Computed values

1. K2SI3Br3 (space group Fmm2), +2.4% biaxial strain in the (001) plane: rMS-RPBEl theoretical band gap 1.08 eV
2. A-type Y2O3 (space group P-3m1, No. 164): LDA+SOC theoretical band gap 4.14 eV; vs measured: Y2O3 (cubic, Ia-3): band gap = 5.6 eV
3. ordered Ga0.375Al0.625N (space group Pm, No. 6), Pm order with 58% unlike pairs: PBE0@PBE theoretical band gap 5.31 eV
4. In2Ga5PSb6 (space group R3m, No. 160), at 0.5 GPa: optPBE-vdW theoretical band gap 0.00 eV
5. Mn2FeCo (space group Imm2, No. 44): DFT-r2SCAN theoretical band gap 0.00 eV
6. LaNiAl (space group C2/m, No. 12): HSEsol theoretical band gap 0.00 eV; vs measured: LaNiAl (phase not stated): band gap = 0 eV (a metal, no gap)
7. Nb3In (space group Pm-3n), +2% biaxial strain in the (001) plane, other dimensions held: SCAN theoretical band gap 0.00 eV; vs measured: unstrained Nb3In (Pm-3n): band gap = 0 eV (a metal, no gap)
8. Si2SO3 (space group Cc, No. 9), P1 order with 54% unlike pairs: DFT-HSE06 theoretical band gap 6.06 eV
9. InBr3, two-dimensional crystal: DFT-HSE06 theoretical band gap 4.23 eV
10. Zn2SbTi3O8 (space group R-3m, No. 166), +2% biaxial strain in the (10-10) plane, other dimensions held: GAM theoretical band gap 0.00 eV
11. NiAs-type NbS (space group P63/mmc), -1.5% uniaxial strain along [1-100]: HSE12 theoretical band gap 0.00 eV
12. ordered Mg0.5Hg0.25Zn0.25S (space group R3m, No. 160), R3m order with 20% unlike pairs: DFT-HSE06 theoretical band gap 2.12 eV
13. SnSi5 (space group P2/c, No. 13): SCAN0 theoretical band gap 1.53 eV
14. PbMn2F6 (space group P-31m, No. 162), on the lattice of PbCo2F6: DFT-HSE06 theoretical band gap 4.36 eV
15. Al2Se3 (space group Pna2_1, No. 33), +1.6% uniaxial strain along [100], other dimensions held: DFT-PBEsol theoretical band gap 0.87 eV; vs measured: unstrained Al2Se3 (wurtzite, P63mc): band gap = 3.1 eV (298 K)
16. Ti3VO8 (space group Immm, No. 71): DFT-HSE06 theoretical band gap 2.31 eV
17. Y3InS6 (space group Cmc2_1, No. 36), -2.25% uniaxial strain along [100], other dimensions held: DFT-r2SCAN theoretical band gap 2.29 eV
18. NbSbTe (space group P4/nmm, No. 129), on the lattice of PuSbTe: DFT (LDA) theoretical band gap 0.00 eV
19. L10 FeNi (space group P4/mmm, No. 123), -1.2% uniaxial strain along [001]: PBEsol+SOC theoretical band gap 0.00 eV
20. PbPtO4 (space group P2/m, No. 10), on the lattice of SnPtO4: QSGW theoretical band gap 1.95 eV
21. Ti3Ga (space group I4/mmm, No. 139), +2% biaxial strain in the (001) plane: DFT-r2SCAN theoretical band gap 0.00 eV
22. AsCl5 (space group C2/m, No. 12), at 0.5 GPa: HSE06+D3 theoretical band gap 2.32 eV
23. Ba3Sb2P (space group P-62m): SCAN theoretical band gap 0.44 eV
24. KRb3I4 (space group Cmmm): CAM-B3LYP theoretical band gap 7.59 eV
25. NbPt2Se4Te2 (space group Cm, No. 8): DFT-HSE06 theoretical band gap 0.00 eV
26. Al2Te3 (space group Imm2, No. 44), on the lattice of Ga2Te3: CAM-B3LYP theoretical band gap 4.20 eV; vs measured: unstrained Al2Te3 (phase not stated): band gap = 2.5 eV
27. hcp Fe (space group P6_3/mmc, No. 194), +1% uniaxial strain along [1-100]: HSEsol theoretical band gap 0.00 eV; vs measured: unstrained Fe (phase not stated): band gap = 0 eV (a metal, no gap)
28. HSbSe2 (space group C2/m): HSE06+D3 theoretical band gap 1.35 eV
29. Sr3Ru2O7 (space group I4/mmm), +3.6% shear strain between [110] and [001]: DFT-HSE06 theoretical band gap 0.00 eV
30. AuAsSe4 (space group C2/c, No. 15): MS2 theoretical band gap 0.86 eV
31. Sr2Pt3LiBi4 (space group P-4m2, No. 115): HSEsol theoretical band gap 0.00 eV
32. AgNaAl2Te4 (space group I-4, No. 82): DD-r2SCANH theoretical band gap 2.70 eV